DFT results

At the DFT-r2SCAN level, FeCo4AgGa2 [#123] shows a N(E) within ~0.2 eV of E_F of 0.552 states/eV per atom, a DOS spin polarization near E_F of -39.76 % and a maximum local spin moment of 2.893 μB.